{"formula": "VWGe₂Si₂", "sg": "P4mm, tetragonal", "xc": "PBEsol", "energy of formation [eV per atom]": -0.31}
{"formula": "Pb₄Bi₂O", "sg": "I4/mmm, tetragonal", "case": "on the lattice of Ca4Bi2O", "xc": "r2SCAN", "remark": "without LO-TO splitting", "top optical phonon [cm⁻¹]": 196}
{"formula": "Ti6CO2", "sg": "P-31m", "xc": "MACE-MPA-0 (machine-learned potential)", "volume [Å³ per atom]": 12.4}
{"formula": "MnCo3", "sg": "R-3m", "xc": "HSE06", "lowest optical phonon at the zone centre (negative if imaginary) [cm⁻¹]": 110.6}
{"formula": "RuO2", "sg": "P42/mnm", "case": "+1.12% shear strain between [100] and [001]", "xc": "r2SCAN", "mean distance to the nearest neighbour [Å]": 1.934, "shortest distance from O to its first shell of neighbours [Å]": 1.934, "longest distance from O to its first shell of neighbours [Å]": 1.987}
{"formula": "ordered Ga₀.₂Al₀.₈Sb", "sg": "I-4m2, tetragonal", "xc": "LDA", "energy of formation [eV per atom]": -0.14}
{"formula": "YNi₂Si₂", "sg": "I4/mmm, tetragonal", "case": "-1% biaxial strain in the (110) plane", "xc": "HSE06", "remark": "without LO-TO splitting", "top optical phonon [cm⁻¹]": 399}
{"formula": "Ca₆MgCd₃Ga₂", "sg": "I4mm, tetragonal", "xc": "r²SCAN+D3(BJ)", "volume [Å³ per atom]": 26.3}
{"formula": "Ge₆S₂Se₃Te", "sg": "C2/m, monoclinic", "xc": "PBEsol", "mean distance from the Ge site to its 6 nearest neighbours [Å]": 2.793}
{"formula": "FrBe₂BO₃F₂", "sg": "R32, rhombohedral", "case": "-1% biaxial strain in the (0001) plane", "xc": "rSCAN", "calculated smallest direct gap [eV]": 6.091}
{"formula": "As2Sb2S3Se3", "sg": "R3m", "xc": "rVV10", "calculated smallest direct gap [eV]": 0.334}
{"formula": "Ru₃RhSn₈", "sg": "P422, tetragonal", "case": "+1% biaxial strain in the (100) plane", "xc": "PBEsol", "remark": "without LO-TO splitting", "top optical phonon [cm⁻¹]": 228}